Simulation summary

compound, system, theory, remark, result
"F-terminated Si(100)-(2×1), one F per dimer atom", "etch step (*Si)2(*SiF)Si• + Cl2(g) → (*Si)2(*SiF)SiCl + Cl(g) (the dangling bond taking Cl from Cl2), 1.18 nm² cell", r²SCAN+rVV10, other bonds change too; without the halogen atom's spin-orbit coupling, difference in zero-point vibrational energy between the separated products and the separated reactants 0.01 eV
"otherwise clean Si(001)-2×1, with its top three layers of Ge", "reaction Cl* + H* → HCl(g) (recombinative desorption) at neighbouring atoms of two dimers in one row (Ge-Cl and Ge-H), 2.36 nm² cell", r²SCAN+rVV10, "a state with two lone dangling bonds may have a lower, spin-polarized form", "ZPE contribution to the reaction energy, taken to the separated products -0.06 eV"